| compound | space group | system | theory | remark | result |
|---|---|---|---|---|---|
| cyclo[CCHCHCHCHCH] adsorbed on Mo/Si-terminated tetragonal MoSi2(110) | - | - | r2SCAN+rVV10//rev-vdW-DF2 | the same calculation in rev-vdW-DF2 missed its lab check | formation energy (against CH4(g) and H2(g)) 6.82 eV |
| Ru | P63/mmc | free-standing 1.17 nm thick (10-10) film, 10 atomic layers, both faces Ru-terminated and cut 0.78 Å above the next layer, with 8.7 O atoms/nm² adsorbed in an ordered layer on the top face, 300 K, current along [1-210] | RPBE on rescaled r2SCAN geometries | not checked against measurements; functionals differ widely on its moments | ballistic conductance per width (Fermi level shifted by -0.2 eV) 17.7 G₀/nm; ballistic conductance per width (Fermi level shifted by -0.1 eV) 17.9 G₀/nm; ballistic conductance per width (Fermi level shifted by +0.1 eV) 19.0 G₀/nm; ballistic conductance per width (Fermi level shifted by +0.2 eV) 19.9 G₀/nm |
| zinc-blende gallium arsenide | No. 216 | sodium in an interstitial position, charge +1, no free-carrier scattering | r2SCAN + T-matrix and Boltzmann transport | this method missed its lab check on dopants that give free carriers; the defect's scattering is probably a little low | threshold defect concentration (lowering the lattice thermal conductivity at 300 K by 10%) 2.6e+19 cm⁻³; threshold defect concentration (lowering the lattice thermal conductivity at 300 K by 50%) 5.1e+20 cm⁻³ |
| bare CoSi<sub>2</sub>(111) slab whose topmost trilayer is Si–Co–Si | - | Cl atom (bonded to Hf, and to Si of the surface; one of 2 alike) of intact adsorbed HfCl4, coverage 0.91 per nm² | PBEsol ΔSCF on r2SCAN+rVV10 geometries | its lab check passed, but had no case like this; at best metastable, as a reacted form is lower | core-level Cl 2p3/2 binding energy (from the Fermi level, calibrated to one measured line) 198.85 eV |